## AlBNAs in P-6m2
DFT-LDA results
effective mass of electrons: 0.14 m_e

## alpha-NaS in P-62m, No. 189, under biaxial strain of +2.4% in the (0001) plane
DFT (PBE) results
effective mass of electrons: 0.38 m_e